Computed values

* Sc3Bi2Se (C2/m), phosphorus at the selenium position (P_{Se}), on 1 of 6 sublattice sites: r2SCAN+SOC near-Fermi-level density of states (DOS, window half-width ≈ 0.4 eV) 0.430 states/eV per atom
* Zr3Ti3Sn2Pb (P-62m): LDA near-Fermi-level density of states (DOS, window half-width ≈ 0.4 eV) 0.826 states/eV per atom